DFT results

platinum digermanide (PtGe2) [I4/mmm] by rSCAN (remark: doubtful: it includes the strain energy of another functional's geometry) => structural energy difference relative to the Pnnm form 445.6 meV per atom